Computed values

WS2, 2D slab, two layers, turned 180°, S over S by rev-vdW-DF2 → electron affinity 4.08 eV
ScSbSe2Te, 2D slab, two layers, turned 180°, Te over Se by LDA (remark: doubtful) → electron affinity 4.21 eV
WTe2, 2D slab, two layers, parallel, Te over a hollow by r2SCAN (remark: doubtful) → electron affinity 3.63 eV
Zn2PBr, 2D slab, two layers, turned 180°, Br over Zn by RPBE (remark: doubtful) → electron affinity 3.79 eV
SnSSe, 2D slab, two layers, parallel, Se over Se by revPBE+D3 (remark: doubtful) → electron affinity 5.80 eV
ScSbTe3, 2D slab by r2SCAN+rVV10 (remark: doubtful) → electron affinity 3.48 eV
MoSSe, sheet, two layers, turned 180°, S over a hollow by PBE+D3(BJ) (remark: doubtful) → electron affinity 3.61 eV
Bi2S3, sheet, two layers, parallel, S over S by HSE06@PBE → electron affinity 5.08 eV
GaSe, 2D slab, two layers, turned 180°, Se over Se by revPBE+D3(BJ) → electron affinity 3.69 eV
BiSbSe2Te, 2D slab, two layers, turned 180°, Se over Se by rVV10 → electron affinity 5.03 eV
BiSbSTe2, 2D slab, two layers, turned 180°, Te over Te by PBE+D3(BJ) (remark: doubtful) → electron affinity 4.29 eV
AlInCdS4, 2D slab, two layers, turned 180°, S over a deeper S by r2SCAN+rVV10 (remark: doubtful) → electron affinity 3.93 eV
CdI2, sheet, two layers, turned 180°, I over a deeper I by HSE06@PBE → electron affinity 3.67 eV
ordered In0.5Ga0.5S, 2D slab, two layers, parallel, S over S by HSE06@PBE (remark: doubtful) → electron affinity 3.91 eV
MoSeTe, sheet, two layers, parallel, Te over Se by PBE+D3(BJ) (remark: doubtful) → electron affinity 4.69 eV
CdF2, 2D slab, two layers, parallel, F over Cd by HSEsol → electron affinity 4.86 eV
HfSSe, 2D slab, two layers, parallel, S over Hf by PBE+D3(BJ) (remark: doubtful) → electron affinity 5.16 eV
PtSe2, sheet, two layers, parallel, Se over Pt by PW91 → electron affinity 4.56 eV
BiSbTe3, 2D slab, two layers, turned 180°, Te over Te by PBE+D3(BJ) (remark: doubtful) → electron affinity 4.24 eV
Al2TeSe, sheet, two layers, turned 180°, Se over a hollow by r2SCAN+D3(BJ) (remark: doubtful) → electron affinity 3.62 eV
SnS2, 2D slab, two layers, parallel, S over a deeper S by PBE+D3(BJ) → electron affinity 5.20 eV
HgGeSe2, sheet by r2SCAN (remark: doubtful) → electron affinity 5.54 eV
GaInSSe, 2D slab, two layers, parallel, Se over a hollow by revPBE+D3(BJ) → electron affinity 4.48 eV
BiSbSeTe2, sheet, two layers, parallel, Te over Sb by PBE+D3(BJ) (remark: doubtful) → electron affinity 4.37 eV
ZrSSe, 2D slab by r2SCAN (remark: doubtful) → electron affinity 5.12 eV
WSSe, 2D slab, two layers, parallel, S over Se by PBE+D3(BJ) (remark: doubtful) → electron affinity 3.27 eV
ScGe2SbS5, 2D slab by LDA (remark: doubtful) → electron affinity 5.61 eV
ZrS2, 2D slab, two layers, parallel, S over S by LDA → electron affinity 5.88 eV
Bi2Te3, sheet, two layers, parallel, Te over a deeper Te by RPBE+D3 → electron affinity 3.69 eV
PtSSe, 2D slab, two layers, parallel, S over Pt by HSE06 (remark: doubtful) → electron affinity 4.00 eV
InSe, 2D slab, two layers, turned 180°, Se over a hollow by r2SCAN+rVV10 → electron affinity 4.44 eV
WSe2, 2D slab, two layers, turned 180°, Se over a hollow by LDA → electron affinity 3.87 eV